AlAs6Ga6InP2 [Cm, No. 8]; HSE06@PBE; computed minimum direct energy gap 1.500 eV
CrInO3 [R3c, No. 161]; PBE; volume 11 Å³ per atom
Ag4AuCuSn2 [Amm2, No. 38]; PET-OMat-S (machine-learned potential); E_f 0.0 eV/atom
CO8Si3 [Fmm2, No. 42]; MACE-MPA-0 (machine-learned potential); volume 16 Å³ per atom